crystal, symmetry, case, theory, remark, result
zinc-blende ZnS, F4̄3m, "Na_Zn-Na_Zn, in its lowest form at each charge", DFT-HSE06, the pair may not be bound; not checked against measurements, "defect level E(0/-2) − Ev, hydrostatic strain with ΔV/V₀ = -1.5% 1.050 eV; defect level E(0/-2) − Ev, hydrostatic strain with ΔV/V₀ = +1.5% 1.038 eV; charge transition level ε(0/-2) relative to the VBM at -2% biaxial strain in the (001) plane, most favorable defect orientation 1.072 eV; charge transition level ε(0/-2) relative to the VBM at +2% biaxial strain in the (001) plane, most favorable defect orientation 0.979 eV; Fermi level above EV at which the stable charge state changes between 0 and -2, for the lowest-energy defect orientation at -1% strain under uniaxial stress along [110] 1.040 eV; Fermi level above EV at which the stable charge state changes between 0 and -2, for the lowest-energy defect orientation at +1% strain under uniaxial stress along [110] 1.027 eV"
surface-hydroxylated m-HfO₂(001) (7.6 OH_br/nm²), -, "F atom (bonded to Si, and to Hf of the surface) of intact adsorbed SiF4, coverage 0.95 per nm²", r2SCAN ΔSCF on r2SCAN+rVV10 geometries, not checked against measurements, "F 1s BE shift (reference: F attached to Si in SiF₄ vapor) -3.88 eV; F 1s CLS in the initial-state approximation, relative to F bonded to Si in isolated SiF₄ molecules -1.56 eV; final-state relaxation contribution to the F 1s chemical shift from fluorine bonded to silicon in the free SiF₄ molecule -2.32 eV"
bare (111)-oriented iridium surface, -, "C atom (in C9H17N2Zr; bonded to 3 H and N; one of 4 alike) of reacted ZrCp(NMe2)3 (split into C9H17N2Zr (on Ir) and C2H6N (on Ir)), coverage 0.98 per nm²", r2SCAN ΔSCF on r2SCAN+rVV10 geometries, not checked against measurements; other products may be lower, "C 1s BE shift (adsorbate-free surface WF added, ref. C bonded to 3 H and N in ZrCp(NMe2)3 gas) -0.06 eV"
"In-Ga-Zn oxide (amorphous, 1:2:1 metal atomic ratio)", -, "Zn atom (bonded to 5 O; 4.00 Å from the defect) at an O vacancy (charge 0; the missing O was bonded to 2 Ga and 2 Zn; nearest metals Ga at 1.3 Å, Zn at 1.8 Å, Zn at 2.0 Å, Ga at 2.4 Å and Ga at 3.2 Å)", HSE06 on r2SCAN geometries, such values missed their lab check; a learned potential made the glass; includes a lasting rearrangement of the glass, C_Q (e²qQ/h) of ⁶⁷Zn 7.9 MHz
alpha-aluminium oxide, R3̄c, "Ir_Al defect, charge +2, spin 1, about C1 symmetry, nucleus: O with 1 Ir at 1.87 Å and 3 Al at 1.92 to 2.12 Å, 1.87 Å from the atom with the most spin", DFT-HSE06, -, "¹⁷O isotropic hyperfine coupling constant -10.5 MHz; axial component of the ¹⁷O hyperfine tensor, (A∥ − A_iso)/2 11.1 MHz; oxygen-17 quadrupole coupling constant (QCC) -3.81 MHz; η 0.45; integrated spin magnetization in the atom's Voronoi volume 0.250 electrons; net s-electron spin within the atom's projector augmented-wave sphere 0.004 electrons"
titanium tantalum nitride (TiTaN₂), I4₁/amd, "Ge_Ti defect, an ordered alloy", DFT-r2SCAN, -, Ge Bader charge 1.85 e; magnetic moment on the Ge atom 0 μ_B; relaxation volume ΔV_rel 2.5 Å³; nearest Ge–N separation 2.05 Å
reaction CuI* → Cu* + I* on Al-terminated θ-CuAl₂(001) precovered with 3.4 CH₃CH(CH₂)CH₃ per nm², -, 1.46 nm² cell, harmonic transition-state theory on optB88-vdW//rev-vdW-DF2, the same calculation in rev-vdW-DF2 missed its lab check on clean surfaces' barriers; the surface itself rearranges; DFT didn't follow the whole path, "log10 of the rate constant of the forward reaction in s⁻¹ at 200 °C 9.9; log10 of the rate constant of the forward reaction in s⁻¹ at 300 °C 10.3; log10 of the rate constant of the forward reaction in s⁻¹ at 400 °C 10.6; log10(k_rev/s⁻¹) at 300 °C, per site at unit coverages 7.0; log10 of the unblocked reaction probability per gas-surface encounter at 300 °C (no blocking by the layer) 0.0"
the reaction HCOOH* → HCO* + OH* on Rh(211) precovered with 2.8 CH2CHCH2 per nm², -, 1.07 nm² cell, harmonic transition-state theory on r2SCAN+rVV10//rev-vdW-DF2, "the same calculation in rev-vdW-DF2 missed its lab check on clean surfaces' barriers; the layer rearranges into a higher form than its reference, and a lower one may exist; the slab's lower magnetic state isn't used", log10 of the rate constant of the forward reaction in s⁻¹ at 200 °C 6.8; log10 of the rate constant of the forward reaction in s⁻¹ at 300 °C 7.7; log10 of the rate constant of the forward reaction in s⁻¹ at 400 °C 8.4
periclase (magnesium monoxide), -, "N_O-Ga_Mg, charge 0, C4v symmetry", HSE06 at r2SCAN's lattice, -, d(N–Ga) at the defect 1.914 Å
Si(100)-(2×1):F with F–Si–Si–F dimers, -, "Hf atom (in C9H17HfN2; bonded to 2 N and 5 C, and to F of the surface) of reacted HfCp(NMe2)3 (split into C9H17FHfN2 (with F from the slab, with no bond to the surface) and C2H6N (on Si)), coverage 0.85 per nm²", PBEsol ΔSCF on r2SCAN+rVV10 geometries, not checked against measurements; other products may be lower; less sure for a transition metal in a compound, Hf 4f7/2 CLS (reference: Hf coordinated to 3 N and 5 C in a free CpHf(NMe2)3 molecule) 1.01 eV
gaseous GaHF, -, name: fluorohydridogallium, binary-encounter-Bethe (BEB) theory on Hartree-Fock orbitals with an ωB97M-V threshold, this method missed its lab check, maximum total electron ionization cross section σ_max 4.30 Å²
α-cristobalite SiO₂(101) surface with 4.9 single silanol groups/nm², -, "reaction O-ZrI3* + H2O → O-ZrI2(OH)* + HI (co-reactant's ligand exchange; following O-H* + ZrI4 → O-ZrI3* + HI; the grafted Zr is bonded to one O and one OH of the surface), 1.63 nm² cell", HSE06-D3(BJ)//r2SCAN+rVV10 with a ωB97M-V cluster correction, not checked against measurements; includes a rearrangement of the surface, ΔE_ads of the pre-reaction complex (negative when bound) -1.06 eV
"aqueous conversion of [Co(H2PO4)3(H2O)3]⁻ (octahedral, quartet, ligand bound by 3 phosphoryl O, protonated at phosphoryl O ×6) to [Co(H2PO4)3(H2O)2]⁻ (trigonal bipyramidal, quartet, ligand bound by 3 phosphoryl O, protonated at phosphoryl O ×6)", -, "balanced by liquid water; ligand, in any protonation state: phosphate", LC-ωPBE-D3(BJ)/SMD//B3LYP-D4 with no outer waters, not checked against measurements, ΔG°(25 °C) 13.7 kJ mol⁻¹
Ni3Si, Pm-3m, He trapped at a vacancy of Si, r2SCAN+rVV10 on rescaled r2SCAN geometries, not checked against measurements, log10 of the vacancy-to-host-atom ratio at which half of the helium is trapped at 100 °C -48.5; log10 of the vacancy-to-host-atom ratio at which half of the helium is trapped at 400 °C -26.9; log10 of the vacancy-to-host-atom ratio at which half of the helium is trapped at 800 °C -17.0
amorphous oxide of In and Ga in the atomic ratio 1:5, -, "Ga atom (bonded to 4 O at 1.84 to 1.88 Å) (the higher in coupling of 2 such), defect-free, quenched sample 8", LAK on r2SCAN geometries, such values missed their lab check; a learned potential made the glass, ⁷¹Ga C_Q 10.9 MHz
AlH(CH₃)₂* dissociation into Al(CH₃)₂* and H* on Al-terminated Al₃Ta(110) with 5.7 preadsorbed I atoms per nm², -, 1.4 nm² cell, r2SCAN+rVV10//rev-vdW-DF2, this method puts whole depositions too far uphill; an adsorbed state may be short-lived, ΔEr (each adsorbed species calculated separately) -0.43 eV
cleavage of the W–O bond by H₃PO₄ in water for the WO₂(OH)-OWO₂OH cluster model of WO₃, -, "no further explicit waters, etchant at 1 mol/L, a path on which the metal first binds the new group", ωB97M-V/SMD//B3LYP-D4, "this method missed its lab check; includes the metal's uptake of water; the metal may hold too few waters; forms with a further bridge, which can be much lower, were left out", "ΔEel(separated reactants → reactant complex) -58.7 kJ mol⁻¹; ΔE‡_el (separated reactants → TS1, W-O bond formation) -56.3 kJ mol⁻¹; electronic energy of INT1 (scissile bond intact, new group other than water bound to the metal) relative to the isolated reactants -80.7 kJ mol⁻¹; electronic energy at the second saddle point (forming W···O bond) with the separated reactants taken as zero -68.0 kJ mol⁻¹; second-intermediate electronic energy (bond not yet cleaved, incoming non-water group coordinated to the metal, zero at infinitely separated reactants) -79.9 kJ mol⁻¹; ΔEel of the W–O bond-breaking transition state TS3 vs. separated reactants -52.1 kJ mol⁻¹"
molybdenum, Im3̄m, "unsupported 1.18-nm-thick nanosheet with (111) faces, made, 13 atomic layers, with 5.8 H atoms/nm² adsorbed in an ordered layer on the top face, 300 K, current along [1-21]", DFT-r2SCAN, not checked against measurements, "width-normalized ballistic conductance 7.26 G₀/nm; ballistic Landauer conductance per cross-sectional area G/A 0.476 ×10¹⁵ S/m²; (G_bal/A)/(G_bal/A)_bulk 0.399; electrical conductivity normalized to the bulk value for the same constant relaxation time 0.134; G_bal/G_bal,clean along the same crystal direction 1.01"
"thermal ALD of Mo5Si3 on Si-terminated Mo5Si3(110) from MoCl5, then Si3H8", -, "doses: 10 Pa for 2 s then 100 Pa for 10 s, with 5 s purges", a mean-field microkinetic model on RPBE//rev-vdW-DF2 (worse than guessing on published processes), "this model missed its lab check; some by-products' volatility is assumed; no growth of Mo5Si3; that may be false, as this functional puts deposition too far uphill", net growth per cycle (GPC) of Mo at 100 °C 0.00 atoms/nm²; net growth per cycle (GPC) of Si at 100 °C 0.00 atoms/nm²
a single W adatom on Ta(110) with Pb in a quarter of its top layer, -, -, r2SCAN+rVV10, "not checked against measurements; a lower route may have been missed; the adatom is metastable, as it's lower once it enters or rearranges the surface; the added element's arrangement is assumed", activation energy for adatom hopping along the easiest direction 1.536 eV
initially clean Al(111) surface with Br at a coverage of 4.8 × 10¹⁴ cm⁻², -, "recoil ejection of AlBr from the surface, kick along the outward normal to the group AlBr as a whole with ligands that it shared with its neighbours, which has 7 Al-Al and 1 Br-Al bonds to the surface and whose Al lies 3.38 Å below the highest atom, 0.83 nm² cell at 0 K, one trajectory after a recoil of 3.276 eV", r2SCAN molecular dynamics, -, change in potential energy ΔU at t = 23.26 fs 0.42 eV; change in potential energy ΔU at t = 46.64 fs 0.89 eV; change in potential energy ΔU at t = 73.91 fs 1.27 eV; change in potential energy ΔU at t = 101.18 fs 1.57 eV; change in potential energy ΔU at t = 140.14 fs 1.95 eV; change in potential energy ΔU at t = 186.89 fs 2.23 eV
hydroxylated wurtzite ZnO(0001) surface with 5.6 OH per nm² in bridge sites, -, "surface Zn atom (bonded to 4 O; 1.3 Å below the adsorbate-free surface's top heavy atom) beside the adsorbed product of the step OH* + HCOOH → O2CH* + H2O, coverage 0.92 per nm²", r2SCAN ΔSCF on r2SCAN+rVV10 geometries, the slab has an unscreened polarization field; the slab's own field lowers the top's lines by roughly 0.2 eV against the substrate's; the product may have lower forms, EB(Zn 2p3/2) − EB(substrate Zn 2p3/2) 0.69 eV; Zn 2p3/2 initial-state shift vs. the substrate line 0.48 eV
the reaction N2H4* → NH2NH* + H* on Ru(0001) precovered with 2.9 PF3 per nm², -, 1.02 nm² cell, RPBE//rev-vdW-DF2, any barrier to entering the layer is left out, apparent activation energy relative to the gas-phase reactant 0.09 eV
glassy Y₂Si₂O₇, -, "one H2O molecule, at one cell's bottleneck, in a ring of 3 Y, 3 Si and 6 O atoms, centred 1.95 Å from the nearest atom of the undisturbed glass, closest contact H to O 1.47 Å", r2SCAN+rVV10, "a learned potential made the glass; for the intact gas, which may also react with the glass; a lower path may be missing", "length of the activated jump 3.4 Å; max. net displacement of a matrix atom in the diffusion jump 0.5 Å; activation energy for that single hop out of the shallower well (coarser computational settings) 1.05 eV; diffusion barrier of that individual hop from its more stable site, with coarser settings 1.70 eV"
"In-Ga-Zn oxide (amorphous, 1:3:6 metal atomic ratio)", -, "O atom (bonded to 1 Ga and 3 Zn; 2.86 Å from the defect) at an O vacancy holding one H (charge +1; as H on metal; the missing O was bonded to 2 Ga and 1 Zn; nearest metals Ga at 1.8 Å, Ga at 1.8 Å, Zn at 2.6 Å, Zn at 3.2 Å and Ga at 3.4 Å)", DFT-r2SCAN, "not checked against measurements; a learned potential made the glass; without the cell's charged background, about 0.2 eV higher per unit of positive charge; with the core hole its sign may differ", "initial-state ΔBE(O 1s) vs. the O mean in the defect-free film 0.57 eV; initial-state contribution to the O 1s binding energy shift, referenced to the same atom with no defect present 0.18 eV"
c-boron nitride, -, "C_B-Be_B, charge 0, atom: Be with 4 N at 1.64 to 1.68 Å, part of the defect", r2SCAN ΔSCF, "such values missed their lab check, which had only other elements; functionals differ on Be's initial-state shifts", "initial-state component of the Be 1s XPS chemical shift, referenced to beryllium substituting for boron in the -1 charge state 0.79 eV; final-state screening term in ΔEB(Be 1s) relative to Be_B(q = -1) 0.01 eV"
nitrogen-doped Si₃Ge (P-4m2) containing 3.8×10²⁰ cm⁻³ of substitutional N_Ge (3.12% of that sublattice), -, "ordered alloy, periodic array of neutral dopants, at the undoped r2SCAN lattice, site symmetry m, no spin-orbit coupling", TASK on r2SCAN geometries, "not checked against measurements; another form is close in energy, and other methods may prefer it", energy of the conduction valley at 0.33 of the way from Γ to Z relative to the band edge in the undoped host 0.254 eV
amorphous Ga-Zn oxide (Ga:Zn = 2:1), -, "Zn atom (neighbours O at 1.92, 1.95, 1.95 and 1.96 Å; nearest metal Zn at 2.78 Å), defect-free, quenched sample 7", HSE06 ΔSCF on r2SCAN geometries, not checked against measurements; a learned potential made the glass, XPS chemical shift ΔEb of the Zn 2p level relative to its mean in the defect-free film 0.08 eV
Se on Si's site near the interface of pseudomorphic Si0.75Ge0.25 on Si(001), -, "2.1 Å into the Si0.75Ge0.25 from interface 1, at a site bonded to 4 Si", DFT-r2SCAN, one site in one model; the same calculation in HSE06 missed its lab check, +2/+1 CTL relative to the Si₀.₇₅Ge₀.₂₅ VBM 0.02 eV; +1/0 CTL relative to the Si₀.₇₅Ge₀.₂₅ VBM 0.36 eV
"aqueous cleavage of the Si-H bond of SiH-H on an edge of a ten-atom cage cut from silicon and capped with H, as on a (100) face (a cluster model of silicon) by acid hydrolysis with H3O⁺", -, "3 further explicit waters, etchant at 1 mol/L, direct path with no adduct", ωB97M-V/SMD//B3LYP-D4, "this method missed its lab check; probably too high, as the hydronium must stay beside the bond", contribution of the gas-phase electronic energy to Δ‡G at T = 25 °C 54.6 kJ mol⁻¹; continuum solvation contribution to the Gibbs energy of activation at 25 °C 24.4 kJ mol⁻¹; ZPE correction to the activation free energy at 25 °C -0.7 kJ mol⁻¹; thermal enthalpy contribution to the Gibbs free energy of activation at 25 °C -1.0 kJ mol⁻¹; −TΔS contribution to ΔG‡ at 25 °C 57.7 kJ mol⁻¹
cubic boron monoarsenide, F4̄3m, "V_As defect, net spin 0 μB at charge +1 and 1 μB at charge 0", DFT-HSE06, the same atoms are lower as another defect, transition level ε(+/0) measured from the VBM 0.86 eV; transition level ε(+/0) measured down from the CBM 0.96 eV
4H-carborundum, -, "Ga_Si-B_Si, 4H polytype, charge -1, spin 1/2, on the hexagonal site of Si and the hexagonal site of Si, about C1 symmetry, nucleus: C with 1 B at 1.82 Å and 3 Si at 1.88 to 1.89 Å, 2.72 Å from the atom with the most spin", DD-PBE0 on HSE06 geometries, -, ¹³C Fermi contact term a 39.7 MHz; anisotropic ¹³C HFC A_aniso (A∥ = A_iso + 2A_aniso) 11.4 MHz; integrated spin magnetization in the atom's Voronoi volume 0.110 electrons